When amorphous Ta68B32 is calculated with r2SCAN (remark: a learned potential made the glass; this method failed its lab check), the total thermal conductivity at 300 K is 4.53 W/(m K), the electronic thermal conductivity at 300 K is 4.03 W/(m K) and the vibrational thermal conductivity at 300 K is 0.49 W/(m K).

When a-CaAl (atomic ratio Ca:Al = 60:40) is calculated with r2SCAN (remark: a learned potential made the glass; this method failed its lab check), the total thermal conductivity at 300 K is 3.58 W/(m K), the electronic thermal conductivity at 300 K is 3.16 W/(m K) and the vibrational thermal conductivity at 300 K is 0.42 W/(m K).

We ran r2SCAN on amorphous Mo51Y20Zr17Al12 (remark: a learned potential made the glass; this method failed its lab check) and found that its total thermal conductivity at 300 K is 5.06 W/(m K), its electronic thermal conductivity at 300 K is 4.52 W/(m K) and its vibrational thermal conductivity at 300 K is 0.53 W/(m K).

We ran r2SCAN on melt-quenched amorphous Ta-N (29 at.% N, balance Ta) (remark: a learned potential made the glass; some cells are partly ordered; this method failed its lab check) and found that its total thermal conductivity at 300 K is 3.99 W/(m K), its electronic thermal conductivity at 300 K is 3.47 W/(m K) and its vibrational thermal conductivity at 300 K is 0.51 W/(m K).

When melt-quenched amorphous MoB (atomic ratio Mo:B = 60:40) is calculated with r2SCAN (remark: a learned potential made the glass; this method failed its lab check), the total thermal conductivity at 300 K is 5.64 W/(m K), the electronic thermal conductivity at 300 K is 4.93 W/(m K) and the vibrational thermal conductivity at 300 K is 0.71 W/(m K).

When a-Ta-Si (38 at.% Si, balance Ta) is calculated with r2SCAN (remark: a learned potential made the glass; this method failed its lab check), the total thermal conductivity at 300 K is 4.13 W/(m K), the electronic thermal conductivity at 300 K is 3.71 W/(m K) and the vibrational thermal conductivity at 300 K is 0.42 W/(m K).

We ran r2SCAN on a-Zr-Cu-Al (28 at.% Cu and 5 at.% Al, balance Zr) (remark: a learned potential made the glass; this method failed its lab check) and found that its total thermal conductivity at 300 K is 5.08 W/(m K), its electronic thermal conductivity at 300 K is 4.50 W/(m K) and its vibrational thermal conductivity at 300 K is 0.58 W/(m K).

We ran r2SCAN on a-Ni-Zr-Si (25 at.% Zr and 13 at.% Si, balance Ni) (remark: a learned potential made the glass; this method failed its lab check) and found that its total thermal conductivity at 300 K is 4.86 W/(m K), its electronic thermal conductivity at 300 K is 4.15 W/(m K) and its vibrational thermal conductivity at 300 K is 0.71 W/(m K).

When a-WSi (atomic ratio W:Si = 80:20) is calculated with r2SCAN (remark: a learned potential made the glass; this method failed its lab check), the total thermal conductivity at 300 K is 5.04 W/(m K), the electronic thermal conductivity at 300 K is 4.51 W/(m K) and the vibrational thermal conductivity at 300 K is 0.53 W/(m K).

When amorphous Mg60Ni21Al19 is calculated with r2SCAN (remark: a learned potential made the glass; this method failed its lab check), the total thermal conductivity at 300 K is 8.62 W/(m K), the electronic thermal conductivity at 300 K is 7.94 W/(m K) and the vibrational thermal conductivity at 300 K is 0.68 W/(m K).

When a-Ni-Zr-Ti-P (25 at.% Zr, 24 at.% Ti and 17 at.% P, balance Ni) is calculated with r2SCAN (remark: a learned potential made the glass; this method failed its lab check), the total thermal conductivity at 300 K is 4.10 W/(m K), the electronic thermal conductivity at 300 K is 3.48 W/(m K) and the vibrational thermal conductivity at 300 K is 0.62 W/(m K).